Simulation summary

Sr$_2$Br$_3$F$_{13}$ [P$\bar{1}$]
functional: PBE0
net magnetic moment μ: 0.0 μ_B/atom

KMgP [P4/nmm]
functional: r²SCAN+rVV10
net magnetic moment μ: 0.0 μ_B/atom

CaMnO3 [Pnma]
functional: r²SCANh
net magnetic moment μ: 0.0 μ_B/atom

La2OTe4 [Amm2]
functional: vdW-DF3-opt2
net magnetic moment μ: 0.0 μ_B/atom

RbCuCdTe$_2$ [Pnma]
functional: HSE06+D3
net magnetic moment μ: 0.0 μ_B/atom

Li$_2$CuO$_3$ [C2/m]
functional: r2SCAN meta-GGA
net magnetic moment μ: 0.0 μ_B/atom

(SF$_3$)(BF$_4$) [I222]
functional: r²SCAN+rVV10
net magnetic moment μ: 0.0 μ_B/atom

CsPbSb [P3m1]
functional: r²SCAN+rVV10
net magnetic moment μ: 0.0 μ_B/atom

Ca2LaTi3N6 [Pmmn]
functional: r2SCAN meta-GGA
net magnetic moment μ: 0.0 μ_B/atom

KW$_2$SbO$_8$ [P1]
functional: r2SCAN meta-GGA
net magnetic moment μ: 0.0 μ_B/atom

NaLaAl4Si4 [P4/mmm, no. 123]
functional: r2SCAN meta-GGA
net magnetic moment μ: 0.0 μ_B/atom

Nd2Be2O5 [C2/c]
functional: r2SCAN meta-GGA
remark: 4f moments left out
net magnetic moment μ: 0.0 μ_B/atom

LiTi$_4$N$_4$ [I4/m]
functional: r2SCAN meta-GGA
net magnetic moment μ: 0.0 μ_B/atom

Ti6IrNbO16 [C2/m]
functional: r²SCAN+U
net magnetic moment μ: 0.0 μ_B/atom

LiCaBr$_3$Cl$_2$ [Pnma]
functional: HSEsol
net magnetic moment μ: 0.0 μ_B/atom

Rb2BiSbF8 [P21]
functional: r2SCAN meta-GGA
net magnetic moment μ: 0.0 μ_B/atom

Li5AgSb2 [P-4m2]
functional: r2SCAN meta-GGA
net magnetic moment μ: 0.0 μ_B/atom

ZnAu$_2$GeS$_4$ [P$\bar{4}$]
functional: r2SCAN meta-GGA
net magnetic moment μ: 0.0 μ_B/atom

Rh$_3$SnGe$_2$ [P$\bar{6}$2m]
functional: r2SCAN meta-GGA
net magnetic moment μ: 0.0 μ_B/atom

La2GaAlO6 [R-3]
functional: r2SCAN meta-GGA
net magnetic moment μ: 0.0 μ_B/atom

Ba$_3$AgHBrF$_3$ [Imm2]
functional: r2SCAN meta-GGA
net magnetic moment μ: 0.0 μ_B/atom

KNa$_2$AgAu$_2$Se$_3$ [C2/m]
functional: r²SCANh
net magnetic moment μ: 0.0 μ_B/atom

Nb$_9$O$_8$N [P4/mmm]
functional: r2SCAN meta-GGA
net magnetic moment μ: 0.0 μ_B/atom

γ-NaAsSe$_2$
functional: r²SCAN+rVV10
net magnetic moment μ: 0.0 μ_B/atom

Sc3ZnB5 [P-3m1, no. 164]
functional: r2SCAN meta-GGA
net magnetic moment μ: 0.0 μ_B/atom

HfNb$_4$O$_8$ [Cmce]
functional: r²SCANh
net magnetic moment μ: 0.0 μ_B/atom

ScIr$_2$Ga [Fm$\bar{3}$m]
functional: r²SCAN+rVV10
net magnetic moment μ: 0.0 μ_B/atom

HfZrTa4Nb4 [P4/m]
functional: r2SCAN meta-GGA
net magnetic moment μ: 0.0 μ_B/atom

Y$_2$Sc$_4$SiS$_5$ [C2/m]
functional: r2SCAN meta-GGA
net magnetic moment μ: 0.0 μ_B/atom

PbSc$_2$O$_4$ [Pnma]
functional: B3LYP
net magnetic moment μ: 0.0 μ_B/atom

V$_6$O$_7$ [Fm$\bar{3}$m]
functional: r2SCAN meta-GGA
net magnetic moment μ: 0.0 μ_B/atom

Ti2NbTe6 [P-31m]
functional: rev-vdW-DF2
net magnetic moment μ: 0.0 μ_B/atom